{"formula": "Co_5 on fully CH₃-terminated Si(111) (one CH₃ on each top Si atom)", "case": "most stable cluster geometry obtained, surface reaction not included", "xc": "GGA-PBEsol", "remark": "the same calculation in r2SCAN+rVV10 missed its lab check; may include a change of the surface itself; an atom lies within the surface; the lowest form lies wholly beneath the top layer; a cluster changed between flat and heaped in this method; the flat form isn't level", "Eb = [n E_adatom/slab − E_cluster/slab − (n − 1) E_slab]/n [eV]": 0.82, "adatom detachment energy (one atom, final state an isolated adatom) [eV]": 1.35, "energy per atom relative to the bulk metal [eV]": 0.36, "E_bind per atom, free-atom reference (positive = stable) [eV]": 5.46, "E_3 + E_2 − EN (adsorbed clusters, N the total number of atoms) [eV]": 2.22}